DFT results

Within r2SCAN+SOC, scandium iron telluride (Sc₆Fe₂Te) (Immm) is found to have a spin magnetisation of 0.07 T.

cesium rhenium hydride (Cs₂ReH₉) (P6̄2m) was studied in DFT (r2SCAN), where its electron density of states mass equals 1.2 m_e, its effective density of conduction states at 300 K equals 3.4e+19 per cm³, its distance to the next conduction band equals 0.04 eV, its hole mass equals 15 m_e, its hole density of states mass equals 19 m_e and its effective density of valence states at 300 K equals 2.1e+21 per cm³.

Within DFT (r2SCAN), magnesium gallium fluoride (MgGaF₅) (Immm) is found to have an elastic constant (C44) of 5.8 GPa, an elastic constant (C55) of 35.6 GPa and an elastic constant (C66) of 12.1 GPa.

intermetallic Ca₇Pd₂Ag₂ (Imm2) was studied in DFT (r2SCAN), where its electrons per atom (filled shells, Pd 4d) equals 9.7, its band centre from the Fermi level (filled shells, Pd 4d) equals -2.93 eV, its electrons per atom (filled shells, Ag 4d) equals 9.9 and its band centre from the Fermi level (filled shells, Ag 4d) equals -5.15 eV.

Within r2SCAN+rVV10, francium ytterbium silver chloride (Fr₂YbAgCl₆) (Fm3̄m) is found to have a distance to the next valence band of its spin of 0.00 eV.

Within r2SCAN+rVV10, sodium lanthanum plutonium telluride (Na₃LaPu₂Te₆) (C2/m) is found to have an effective density of valence states at 300 K of 6.3e+18 per cm³, a distance to the next valence band of its spin of 0.32 eV and a distance to the valence top of the other spin of 0.79 eV.

Ni2CoS6 (C2/m) was studied in r2SCAN+rVV10, where its field gradient Vzz (Ni) equals 1.09 ×10²¹ V/m², its field gradient's asymmetry (Ni) equals 0.07, its quadrupole coupling size (Ni) equals 4.26 MHz, its highest NQR line (Ni) equals 2.13 MHz, its field gradient Vzz (Co) equals 3.22 ×10²¹ V/m² and its field gradient's asymmetry (Co) equals 0.23.

Within DFT (r2SCAN), Ag2MnGaS4 (I-4) is found to have an electrons per atom (filled shells, Ga 4p) of 1.7, an electrons per atom (filled shells, S 3p) of 4.8 and a band centre from the Fermi level (filled shells, S 3p) of -3.16 eV.